Compound; Functional; Activation barrier relative to the adsorbed reactant [eV]
the reaction CH3CO* → CH2CO* + H* on Ru(0001); RPBE//rev-vdW-DF2; 0.69